r²SCAN+rVV10 gives the reaction O-H* + Ni(acac)2 → O-Ni(acac)* + Hacac (first ligand exchange) on hydroxyl-terminated α-Al2O3(0001), 15.3 bridging OH per nm² (1.37 nm² cell) (remark: not checked against measurements) a reaction energy (from the separated reactants to the separated products) of 0.19 eV, a reaction energy (from the separated reactants to the separated products, at the best site found) of 0.00 eV, a reaction energy (from the separated reactants to the adsorbed products, before desorption) of -1.00 eV and a desorption energy of the gaseous product of 1.19 eV.
optB88-vdW//rev-vdW-DF2 predicts that the reaction Cu(CF3C(O)CC(CF3)O)(vtms)* → Cu(vtms)* + CF3C(O)CC(CF3)O* on Al/Cu-terminated η2-CuAl(001) (axes b < c < a) (vtms: vinyltrimethylsilane, SiC5H12) (remark: this method puts whole depositions too far uphill) has a reaction energy (each species adsorbed separately) of -0.74 eV.
RPBE//rev-vdW-DF2 predicts that the bond-breaking step NH3* → NH2* + hydrogen adatom on molybdenum (110) with a preadsorbed PF3 density of 3.6 nm⁻² (1.12 nm² cell) (remark: not checked against measurements) has a reaction energy (each species adsorbed separately) of -0.67 eV.
r²SCAN+rVV10//rev-vdW-DF2 gives bond cleavage in H2O* yielding OH* and H* on the (111) facet of Rh after preadsorption of 1.9 C5H4Et per nm² (1.57 nm² cell) (remark: not checked against measurements; the slab's lower magnetic state isn't used) a reaction energy (each species adsorbed separately) of -0.25 eV.
RPBE//rev-vdW-DF2 predicts that the OH(a) → H(a) + O(a) dissociation step on the Co/Si-terminated CoSi2(110) facet (remark: not checked against measurements) has a reaction energy (each species adsorbed separately) of -0.51 eV.
r²SCAN+rVV10//rev-vdW-DF2 gives the reaction Ir(CH2CHCH2)(CO)2* → Ir(CH2CHCH2)(CO)* + CO* on Ir(100) (remark: this method puts whole depositions too far uphill) a reaction energy (each species adsorbed separately) of -0.60 eV.
HSE06-D3(BJ)//r²SCAN+rVV10 with a ωB97M-V cluster correction predicts that the etch step (*C)3CF + F(g) → (*C)2CF2 + *C• (F• breaking the C-C back bond) on diamond(111), with one F on each top C atom (0.88 nm² cell) (remark: not checked against measurements; its electronic state is in doubt) has a reaction energy (from the separated reactants to the product) of 4.87 eV.
r²SCAN+rVV10//rev-vdW-DF2 predicts that the dissociation of adsorbed SiCl2I into adsorbed SiCl2 and I on Mo/Si-terminated tetragonal MoSi2(110) (remark: not checked against measurements) has a reaction energy (each species adsorbed separately) of -0.21 eV.
RPBE//rev-vdW-DF2 gives CH3NCCH2(ads) → CH3N(ads) + CH2C(ads) on Ni2Al3(10-11) with Al termination (remark: not checked against measurements) a reaction energy (each species adsorbed separately) of -0.41 eV.
RPBE//rev-vdW-DF2 predicts that the reaction acac* + CH3CH2OH* → Hacac* + CH3CH2O* on Cu(111) (Hacac: acetylacetone (enol), acac: acetylacetonate) (remark: not checked against measurements) has a reaction energy (each species adsorbed separately) of -0.22 eV.
HSE06-D3(BJ)//r²SCAN+rVV10 with a ωB97M-V cluster correction predicts that the etch step (*Ge)SiH2F → *GeF + SiH2(g) (SiH2 leaving) on Ge(111):H (1 H per top Ge) (1.25 nm² cell) (remark: r2SCAN+rVV10 missed its lab check on desorption; other bonds change too) has a reaction energy (to the separated products) of 3.63 eV.
r²SCAN+rVV10 gives the reaction In-O + H2 → In-H + H-O of one molecule with one In-O bond in amorphous phase of InGaZnO4 (mean over 3 typical bonds) (remark: this method missed its lab check on reaction energies; a learned potential made the glass; the search is unsure in glasses with a metal; reducing the cations instead may be far more favourable) a reaction energy (from the free gas and the empty glass, negative if favourable) of 1.18 eV.
rev-vdW-DF2 gives cyclo[CH(SiCl2)CHCHCHCH]* dissociating to (Cp)* + SiCl2* on the silicon/titanium-terminated C54-TiSi2(131) surface (axes a < b < c) (remark: not checked against measurements) a reaction energy (each species adsorbed separately) of -1.27 eV.
r²SCAN+rVV10 gives the reaction Mg-O-H* + SiH3(NiPr2) → Mg-O-SiH3* + HNiPr2 (next cycle's ligand exchange; following O-H* + MgCp2 → O-Mg(C5H5)* + CpH and then O-Mg(C5H5)* + H2O → O-Mg(OH)* + CpH; the grafted Mg is bonded to two O and one OH of the surface) on (101) surface of α-cristobalite SiO2 with 4.9 Q³ silanols per nm² (1.63 nm² cell) (remark: not checked against measurements; the by-product is still bonded; the reference surface relaxed to a lower form; the starting fragment isn't quite the equation's; the surface rearranged as it relaxed) a reaction energy (from the separated reactants to the adsorbed products, before desorption) of -0.72 eV and a desorption energy of the gaseous product of 0.11 eV.
RPBE//rev-vdW-DF2 gives the reaction H2O* + F* → HF* + OH* on Ru(0001) precovered with 11.8 F per nm² (1.02 nm² cell) (remark: not checked against measurements; an adsorbed state may be short-lived) a reaction energy (each species adsorbed separately) of 0.66 eV.
r²SCAN+rVV10//rev-vdW-DF2 gives the reaction SiH3CH3* → SiH2CH3* + H* on Ni-terminated δ-Ni2Si(100) (axes b < a < c) precovered with 7.6 CH3 per nm² (1.05 nm² cell) (remark: not checked against measurements; the surface itself rearranges; the layer rearranges into a higher form than its reference, and a lower one may exist; the search may have missed a lower arrangement of the layer) a reaction energy (each species adsorbed separately) of 0.07 eV.
optB88-vdW//rev-vdW-DF2 gives CH2CH(ads) → CH2C(ads) + H(ads) on Ti5Si3(0001) with mixed Si/Ti termination (remark: not checked against measurements; the program warned about an electronic state; an adsorbed atom has sunk below the surface) a reaction energy (each species adsorbed separately) of -0.91 eV.
RPBE//r²SCAN+rVV10 predicts that the etch step *TiI3 + *I → TiI4(g) (the Ti is an adatom, and takes I from the terrace) on Ti(0001) with 0.8 I/nm² on the terrace (1.19 nm² cell) (remark: not checked against measurements; its electronic state is in doubt; r2SCAN+rVV10's magnetism here may be an artefact) has a reaction energy (to the separated products) of 4.54 eV, a reaction energy (to the adsorbed products, before desorption) of 0.39 eV and a desorption energy of the gaseous product of 4.14 eV.
rev-vdW-DF2//r²SCAN+rVV10 predicts that the etch step (*Si)2SiBr2 + HBr(g) → (*Si)SiBr3 + *SiH (HBr breaking the Si-Si back bond; once the site has reacted with 1 HBr) on Si(111), with one H on each top Si atom (1.15 nm² cell) (remark: not checked against measurements; other bonds change too) has a reaction energy (from the separated reactants to the product) of 1.11 eV.
r²SCAN+rVV10 gives the reaction Si-O + HCl → Si-Cl + H-O of one molecule with one Si-O bond in borosilicate glass (Si30B8O72 model, Si:B = 15:4) (at one 1.62 Å bond picked for a low transition state, with the attacked Si bonded to 4 O, and the leaving O to 2 Si at an angle of 127° to the bond) (remark: this method missed its lab check on reaction energies; the glass is a bond-switching model) a reaction energy (from the free gas and the empty glass, negative if favourable) of 0.61 eV.
r²SCAN+rVV10//rev-vdW-DF2 gives the elementary step SiH3CH3* → SiH2CH3* + H* on the Ni/Si-terminated NiSi(111) surface precovered by 1.3 iPr-amd nm⁻² (1.54 nm² cell, iPr-amd: N,N'-diisopropylacetamidinate) (remark: not checked against measurements; an adsorbed state may be short-lived) a reaction energy (each species adsorbed separately) of -1.22 eV.
rev-vdW-DF2 predicts that the reaction CH3CHCHC(CH3)O* → CH3CCHC(CH3)O* + H* on Al/Ru-terminated RuAl(110) (remark: not checked against measurements) has a reaction energy (each species adsorbed separately) of 0.03 eV.
optB88-vdW//rev-vdW-DF2 gives Hf(NH)Br4(ads) → Hf(NH)Br3(ads) + Br(ads) on HfN(100) with mixed Hf/N termination (remark: this method puts whole depositions too far uphill) a reaction energy (each species adsorbed separately) of -0.67 eV.
rev-vdW-DF2//r²SCAN+rVV10 gives the etch step (*O)Si(OH)3 + H2O(g) → *OH + Si(OH)4(g) (H2O breaking the last Si-O back bond, with a neighbouring group of the surface as the proton's relay; once the site has reacted with 2 H2O) on a-Si2N2O (1.7 NH2 nm⁻², 3.4 OH nm⁻², 3.4 NH nm⁻²) (at the Si that starts bonded to O at 1.62, O at 1.62, O at 1.63 and O at 1.63 Å, whose 1.62 Å bond breaks, 1.18 nm² cell) (remark: not checked against measurements; its edge-sharing tetrahedra may be unusually reactive; one patch of a glass that a learned potential made; one site of one small amorphous model; the surface is metastable, as it has a lower form) a reaction energy (from the separated reactants to the separated products) of 0.96 eV, a reaction energy (from the separated reactants to the adsorbed products, before desorption) of -0.16 eV and a desorption energy of the gaseous product of 1.12 eV.
rev-vdW-DF2//r²SCAN+rVV10 predicts that the reaction SiCl3* → SiCl2* + Cl* (further dissociation; following Si2Cl6 → SiCl3* + SiCl3*; the grafted Si is bonded to one N of the surface; SiCl3 = trichlorosilyl) on adsorbate-free β-Si3N4(0001) (1.50 nm² cell) (remark: not checked against measurements; the starting surface has a lower form) has a reaction energy (to the product, at the best site found) of -0.69 eV.
rev-vdW-DF2 gives the reaction Sc(acac)3* + H* → Sc(acac)2* + Hacac* on Sc/Si-terminated ScSi(010) (axes c < a < b) (Hacac: acetylacetone (enol), acac: acetylacetonate) (remark: this method puts whole depositions too far uphill) a reaction energy (each species adsorbed separately) of -0.10 eV.
RPBE//rev-vdW-DF2 predicts that the reaction Zr(C2H5)Br3* → ZrBr3* + C2H5* on Al-terminated D023-ZrAl3(110) (remark: this method puts whole depositions too far uphill) has a reaction energy (each species adsorbed separately) of 0.09 eV.
r²SCAN+rVV10//rev-vdW-DF2 gives CF2C(O)CHC(CF)O* → CC(O)CHC(CF2)O* + F* on Al/Cu-terminated θ-CuAl2(101) (remark: not checked against measurements) a reaction energy (each species adsorbed separately) of -2.35 eV.
r²SCAN+rVV10//rev-vdW-DF2 predicts that the reaction Al(CH3CH(CH2)CH3)(EtCp)* → Al(EtCp)* + CH3CH(CH2)CH3* on Al-terminated NiAl(100) (remark: this method puts whole depositions too far uphill; an adsorbate's ring lies on the surface, and has nearly left its metal) has a reaction energy (each species adsorbed separately) of -0.38 eV.
RPBE//rev-vdW-DF2 gives the reaction HfCp2Cl2* + Si* → HfCp2Cl* + SiCl* on Si-terminated HfSi(210) (axes b < c < a) (remark: this method puts whole depositions too far uphill) a reaction energy (each species adsorbed separately) of 0.93 eV.
rev-vdW-DF2 predicts that SiH2Cl2(ads) → SiH2Cl(ads) + Cl(ads) on NbSi2(10-12) (Si termination, Si precoverage 13.7 nm⁻²) (1.53 nm² cell) (remark: not checked against measurements; the surface itself rearranges; the layer has a lower arrangement that the search missed) has a reaction energy (each species adsorbed separately) of -0.93 eV.
RPBE//r²SCAN+rVV10 gives the reaction C(CH3)3* → H* + CH2C(CH3)2(g) (β-hydride elimination; the group's β H atom goes to the In atom that bore the alkyl) at two bonded surface atoms (In-C(CH3)3 and bare Sb) on otherwise clean InSb(110) surface (1.80 nm² cell) (remark: not checked against measurements) a reaction energy (to the separated products) of 0.20 eV.